Computed values

Calculations on the P6₃mc phase of AlN with 1.39% of its aluminum atoms replaced by carbon (6.7×10²⁰ cm⁻³) (neutral dopants repeated periodically, r2SCAN lattice constants of the undoped host, site symmetry m (C_s), SOC neglected) with LAK on r²SCAN geometries (remark: not checked against measurements; another form is close in energy, and other methods may prefer it) yield a calculated average energy above E_V of the second-lowest minority-spin defect band in the gap of 5.19 eV, a calculated band bottom of the second-lowest minority spin impurity band in the band gap above the valence band maximum of 5.09 eV, a calculated upper edge of the second-lowest minority-channel impurity band within the gap, above the valence-band edge of 5.23 eV, an occupancy of the second-lowest minority-spin band of impurity states in the forbidden gap of 0.0 %, a C site projection of the second-lowest impurity band in the minority-spin gap of 48 % and a contribution from atoms neighbouring the C impurity to the second-lowest-lying minority-spin defect band in the gap of 10 %.

Calculations on cubic BN (F-43m) with Ge at 1.56% of the N positions and a dopant density of 1.3 × 10²¹ /cm³ (periodic doping, neutral charge state, lattice vectors held at pristine r2SCAN values, 3m symmetry at the dopant, SOC off) with HSE06 on r²SCAN geometries (remark: not checked against measurements; another form is close in energy, and other methods may prefer it) yield a calculated average energy above E_V of the second-lowest minority-spin defect band in the gap of 3.54 eV, a calculated band bottom of the second-lowest minority spin impurity band in the band gap above the valence band maximum of 3.26 eV, a calculated upper edge of the second-lowest minority-channel impurity band within the gap, above the valence-band edge of 3.78 eV, an occupancy of the second-lowest minority-spin band of impurity states in the forbidden gap of 0.0 %, a Ge site projection of the second-lowest impurity band in the minority-spin gap of 36 % and a contribution from atoms neighbouring the Ge impurity to the second-lowest-lying minority-spin defect band in the gap of 30 %.

With DFT-r2SCAN, we obtain for 4H-SiC (P63mc) with Tl on 2.78% of the C sites (1.3×10²¹ cm⁻³) (periodic array of neutral dopants, site beside 4 Si (hexagonal), at the undoped r2SCAN lattice, site symmetry 3m, no spin-orbit coupling) (remark: not checked against measurements; another form is close in energy, and other methods may prefer it) a calculated average energy above E_V of the second-lowest minority-spin defect band in the gap of 1.64 eV, a calculated band bottom of the second-lowest minority spin impurity band in the band gap above the valence band maximum of 1.32 eV, a calculated upper edge of the second-lowest minority-channel impurity band within the gap, above the valence-band edge of 2.40 eV, an occupancy of the second-lowest minority-spin band of impurity states in the forbidden gap of 82 %, a Tl site projection of the second-lowest impurity band in the minority-spin gap of 32 % and a contribution from atoms neighbouring the Tl impurity to the second-lowest-lying minority-spin defect band in the gap of 27 %.